Computed values

At the r²SCAN+rVV10 level, KSnBr3 (space group R-3) shows a density of 3.48 g/cm³, an energy above competing phases of 43 meV/atom and a cohesive energy of 3.03 eV/atom. According to r²SCAN, rutile PtO2 (space group P42/mnm) has a density of 11.54 g/cm³, a cohesive energy of 4.37 eV/atom and a states at Fermi level of 0.27 per eV per atom. Experimentally, PtO2 (P-3m1) has a density of 10.2 g/cm³.